Computed values

Q: What does SCAN give for BaPbHf2O6 (space group Pmm2)?
A: The computed smallest direct gap is 4.174 eV.

Task: estimate the DFT-PBE result for NaLiTaNbO6 (space group R3) (+1.2% biaxial strain in the (0001) plane).
Answer: volume 11.9 Å³/atom

Q: What does AM05 give for RuCoNi2 (space group F-43m)?
A: The density of states within about 0.2 eV of the Fermi level is 1.756 states/eV per atom, the mean Fermi velocity is 1.513 10⁵ m/s, the spin polarisation near the Fermi level is 4.39 % and the largest spin moment on one atom is 1.640 μB.

Task: estimate the DFT-PBEsol result for BiScO3 (space group Pnma) (+1.5% uniaxial strain along [100]).
Answer: longest distance from Sc to its first shell of neighbours 2.134 Å and mean transverse strain -0.469 %

Q: What does DFT-PBE give for Sc2CS (space group P3m1)?
A: The electron effective mass is 1.22 m_e.

Task: estimate the PBE+D3 result for InBP2 (space group R3m) (at 6 GPa).
Answer: volume 17.0 Å³/atom

Task: estimate the PBE+U result for Na2CrI6O18 (space group P-1).
Answer: formation energy -1.12 eV/atom

Q: What does SevenNet-l3i5 (machine-learned potential) give for spinel MnNi2O4 (remark: not the ground state)?
A: The shear modulus (Hill average) is 43.37 GPa, the Young's modulus (Hill average) is 118.7 GPa, the elastic constant C11 is 194.5 GPa, the elastic constant C12 is 127.3 GPa, the elastic constant C44 is 51.46 GPa and the Poisson's ratio (Hill average) is 0.368.

Q: What does hybrid DFT (HSE06) give for a sheet of InGaS2 (+0.5% biaxial strain in its plane)?
A: The computed smallest direct gap is 3.081 eV.

Task: estimate the DFT-PBE result for AlGaP2 (space group P3m1).
Answer: lattice constant a 3.881 Å, lattice constant c 6.386 Å, density 3.162 g/cm³, mean distance to the nearest neighbour 2.380 Å, shortest distance from Al to its first shell of neighbours 2.376 Å and longest distance from Al to its first shell of neighbours 2.390 Å

Task: estimate the MACE-MPA-0 (machine-learned potential) result for alpha-Zr (+3% biaxial strain in the (10-10) plane, other dimensions held) (remark: without LO-TO splitting).
Answer: highest zone-center phonon 85 cm-1

Task: estimate the DFT-PBE result for LuBi2O4Cl (space group P4/mmm) (-1.5% biaxial strain in the (001) plane) (remark: without LO-TO splitting).
Answer: highest zone-center phonon 549 cm-1

Q: What does SCAN give for WCo2Al (space group Fm-3m) (spins ferromagnetic) (remark: doubtful: it includes the strain energy of another functional's geometry)?
A: The formation energy is -0.29 eV/atom.

Q: What does MACE-MPA-0+D3(BJ) (machine-learned potential) give for NaNbO3 (space group R3m) (+0.8% uniaxial strain along [0001])?
A: The energy relative to the unstrained cell is 0.380 meV/atom and the uniaxial stress, positive in tension is 1.179 GPa.

Task: estimate the PW91 result for Si (space group Pm-3m) (+2% biaxial strain in the (111) plane, other dimensions held).
Answer: density of states within about 0.2 eV of the Fermi level 0.449 states/eV per atom and mean Fermi velocity 12.78 10⁵ m/s

Q: What does MACE-MPA-0 (machine-learned potential) give for CoPt3Ge4 (space group Pm) (+1.6% biaxial strain in the (010) plane)?
A: The energy relative to the unstrained cell is 4.179 meV/atom and the mean in-plane stress, positive in tension is 2.576 GPa.

Task: estimate the MACE-MPA-0 (machine-learned potential) result for YScAlN3 (space group Amm2) (at 4 GPa).
Answer: volume 11.9 Å³/atom

Q: What does AM05 give for La2NiGeO6 (space group P4/mmm)?
A: The magnetic moment is 0.05 μB/atom.

Task: estimate the SCAN result for AuCu3-type ScIn3 (space group Pm-3m).
Answer: computed band gap 0.00 eV

Q: What does BLYP give for CaZrSb2 (space group R-3m)?
A: The computed band gap is 0.00 eV.

Task: estimate the LAK result for CoCuIn2 (space group P4/mmm) (remark: not the ground state).
Answer: magnetic moment 0.26 μB/atom

Task: estimate the DFT-PBEsol result for Al2PAs (space group R3m) (+3% uniaxial strain along [0001]).
Answer: volume 22.0 Å³/atom

Q: What does PBE+D3 give for Ga3P2As (space group Imm2)?
A: The volume is 21.4 Å³/atom.

Task: estimate the rVV10 result for VFeP2S6 (space group C2) (-1% biaxial strain in the (001) plane).
Answer: longest distance from S to its first shell of neighbours 2.074 Å and strain normal to the (001) plane 0.550 %